Simulation summary

Compound & System & Method & Remark & Result \\
\hline
gaseous CH3CHO & 10 Pa in 100 Pa of N2 & unimolecular rate theory on ωB97M(2)//PBE0-D3(BJ) & the same calculation in ωB97M-V missed its lab check on main-group rates; faster routes may be missing & log10 of the upper-bound overall first-order rate of one-step unimolecular decomposition in s⁻¹ at 100 °C -32.9; log10 of the upper-bound overall first-order rate of one-step unimolecular decomposition in s⁻¹ at 200 °C -22.7; log10 of the upper-bound overall first-order rate of one-step unimolecular decomposition in s⁻¹ at 300 °C -16.1; log10 of the upper-bound overall first-order rate of one-step unimolecular decomposition in s⁻¹ at 400 °C -11.6 \\
gaseous CH3Cl & 10 Pa mixed with 100 Pa of N$_2$ & unimolecular rate theory on CCSD(T)//PBE0-D3(BJ) & the same calculation in ωB97M-V missed its lab check on main-group rates & log10 of the upper-bound overall first-order rate of one-step unimolecular decomposition in s⁻¹ at 100 °C -34.6; log10 of the upper-bound overall first-order rate of one-step unimolecular decomposition in s⁻¹ at 200 °C -24.7; log10 of the upper-bound overall first-order rate of one-step unimolecular decomposition in s⁻¹ at 300 °C -18.2; log10 of the upper-bound overall first-order rate of one-step unimolecular decomposition in s⁻¹ at 400 °C -13.7 \\
gaseous AlH2Cp & 10 Pa mixed with 100 Pa of N$_2$ & unimolecular rate theory on PBE0-D3(BJ) & the same calculation in ωB97M-V missed its lab check on main-group rates & log10 of the upper-bound overall first-order rate of one-step unimolecular decomposition in s⁻¹ at 100 °C -15.5; log10 of the upper-bound overall first-order rate of one-step unimolecular decomposition in s⁻¹ at 200 °C -9.5; log10 of the upper-bound overall first-order rate of one-step unimolecular decomposition in s⁻¹ at 300 °C -5.6; log10 of the upper-bound overall first-order rate of one-step unimolecular decomposition in s⁻¹ at 400 °C -2.8; lower bound on the temperature at which the total one-step unimolecular decomposition rate reaches 0.01 s⁻¹ 435 °C \\
gaseous Ni(CH2CHCH2)Cp & 10 Pa mixed with 100 Pa of N$_2$ & unimolecular rate theory on r²SCAN-D4//PBE0-D3(BJ) & the same calculation in ωB97M-V missed its lab check on main-group rates; the fastest channel needs a change of spin, so may be far slower & log10 of the upper-bound overall first-order rate of one-step unimolecular decomposition in s⁻¹ at 100 °C -21.0; log10 of the upper-bound overall first-order rate of one-step unimolecular decomposition in s⁻¹ at 200 °C -12.4; log10 of the upper-bound overall first-order rate of one-step unimolecular decomposition in s⁻¹ at 300 °C -6.8; log10 of the upper-bound overall first-order rate of one-step unimolecular decomposition in s⁻¹ at 400 °C -2.9; lower bound on the temperature at which the total one-step unimolecular decomposition rate reaches 0.01 s⁻¹ 430 °C \\
gaseous CH2CHCHCO & 10 Pa mixed with 100 Pa of N$_2$ & unimolecular rate theory on CCSD(T)//PBE0-D3(BJ) & the same calculation in ωB97M-V missed its lab check on main-group rates; faster routes may be missing; the fastest channel needs a change of spin, so may be far slower; a large T1 diagnostic; a species has a lower, rearranged form & log10 of the upper-bound overall first-order rate of one-step unimolecular decomposition in s⁻¹ at 100 °C -19.0; log10 of the upper-bound overall first-order rate of one-step unimolecular decomposition in s⁻¹ at 200 °C -11.4; log10 of the upper-bound overall first-order rate of one-step unimolecular decomposition in s⁻¹ at 300 °C -6.7; log10 of the upper-bound overall first-order rate of one-step unimolecular decomposition in s⁻¹ at 400 °C -3.5; lower bound on the temperature at which the total one-step unimolecular decomposition rate reaches 0.01 s⁻¹ 465 °C \\
gaseous RuOF2 & 10 Pa mixed with 100 Pa of N$_2$ & unimolecular rate theory on ωB97M-V//PBE0-D3(BJ) & this method missed its lab check on main-group rates; the fastest channel needs a change of spin, so may be far slower; a ground state's spin is unsure; spin-orbit coupling is treated only roughly & log10 of the upper-bound overall first-order rate of one-step unimolecular decomposition in s⁻¹ at 100 °C -41.1; log10 of the upper-bound overall first-order rate of one-step unimolecular decomposition in s⁻¹ at 200 °C -29.8; log10 of the upper-bound overall first-order rate of one-step unimolecular decomposition in s⁻¹ at 300 °C -22.4; log10 of the upper-bound overall first-order rate of one-step unimolecular decomposition in s⁻¹ at 400 °C -17.3 \\
gaseous CH3C(CH2)OH & 10 Pa in 100 Pa of N2 & unimolecular rate theory on CCSD(T)//PBE0-D3(BJ) & the same calculation in ωB97M-V missed its lab check on main-group rates; faster routes may be missing & log10 of the upper-bound overall first-order rate of one-step unimolecular decomposition in s⁻¹ at 100 °C -32.3; log10 of the upper-bound overall first-order rate of one-step unimolecular decomposition in s⁻¹ at 200 °C -22.0; log10 of the upper-bound overall first-order rate of one-step unimolecular decomposition in s⁻¹ at 300 °C -15.2; log10 of the upper-bound overall first-order rate of one-step unimolecular decomposition in s⁻¹ at 400 °C -10.4; lower bound on the temperature at which the total one-step unimolecular decomposition rate reaches 0.01 s⁻¹ 695 °C \\
gaseous Si(CH3)3(OCH(CH2N(CH3)2)(CH3)) & 10 Pa mixed with 100 Pa of N$_2$ & unimolecular rate theory on ωB97M(2)//PBE0-D3(BJ) & the same calculation in ωB97M-V missed its lab check on main-group rates; faster routes may be missing & log10 of the upper-bound overall first-order rate of one-step unimolecular decomposition in s⁻¹ at 100 °C -22.8; log10 of the upper-bound overall first-order rate of one-step unimolecular decomposition in s⁻¹ at 200 °C -14.4; log10 of the upper-bound overall first-order rate of one-step unimolecular decomposition in s⁻¹ at 300 °C -8.1; log10 of the upper-bound overall first-order rate of one-step unimolecular decomposition in s⁻¹ at 400 °C -3.7; lower bound on the temperature at which the total one-step unimolecular decomposition rate reaches 0.01 s⁻¹ 445 °C \\
gaseous NiCp2 & 10 Pa mixed with 100 Pa of N$_2$ & unimolecular rate theory on PBE0-D3(BJ) & the same calculation in ωB97M-V missed its lab check on main-group rates & log10 of the upper-bound overall first-order rate of one-step unimolecular decomposition in s⁻¹ at 100 °C -27.4; log10 of the upper-bound overall first-order rate of one-step unimolecular decomposition in s⁻¹ at 200 °C -17.3; log10 of the upper-bound overall first-order rate of one-step unimolecular decomposition in s⁻¹ at 300 °C -10.8; log10 of the upper-bound overall first-order rate of one-step unimolecular decomposition in s⁻¹ at 400 °C -6.2; lower bound on the temperature at which the total one-step unimolecular decomposition rate reaches 0.01 s⁻¹ 530 °C \\
gaseous IrF3 & 10 Pa in 100 Pa of N2 & unimolecular rate theory on ωB97M-V//PBE0-D3(BJ) & this method missed its lab check on main-group rates & log10 of the upper-bound overall first-order rate of one-step unimolecular decomposition in s⁻¹ at 100 °C -27.5; log10 of the upper-bound overall first-order rate of one-step unimolecular decomposition in s⁻¹ at 200 °C -19.2; log10 of the upper-bound overall first-order rate of one-step unimolecular decomposition in s⁻¹ at 300 °C -13.8; log10 of the upper-bound overall first-order rate of one-step unimolecular decomposition in s⁻¹ at 400 °C -10.1 \\
gaseous HCN & 10 Pa in 100 Pa of N2 & unimolecular rate theory on PBE0-D3(BJ) & the same calculation in ωB97M-V missed its lab check on main-group rates & log10 of the upper-bound overall first-order rate of one-step unimolecular decomposition in s⁻¹ at 100 °C -63.5; log10 of the upper-bound overall first-order rate of one-step unimolecular decomposition in s⁻¹ at 200 °C -47.9; log10 of the upper-bound overall first-order rate of one-step unimolecular decomposition in s⁻¹ at 300 °C -37.8; log10 of the upper-bound overall first-order rate of one-step unimolecular decomposition in s⁻¹ at 400 °C -30.7 \\
gaseous CH2C(OH)CHCO & 10 Pa mixed with 100 Pa of N$_2$ & unimolecular rate theory on r²SCAN-D4//PBE0-D3(BJ) & the same calculation in ωB97M-V missed its lab check on main-group rates; faster routes may be missing; the fastest channel needs a change of spin, so may be far slower; a species has a lower, rearranged form & log10 of the upper-bound overall first-order rate of one-step unimolecular decomposition in s⁻¹ at 100 °C -20.5; log10 of the upper-bound overall first-order rate of one-step unimolecular decomposition in s⁻¹ at 200 °C -13.2; log10 of the upper-bound overall first-order rate of one-step unimolecular decomposition in s⁻¹ at 300 °C -8.0; log10 of the upper-bound overall first-order rate of one-step unimolecular decomposition in s⁻¹ at 400 °C -4.3; lower bound on the temperature at which the total one-step unimolecular decomposition rate reaches 0.01 s⁻¹ 485 °C \\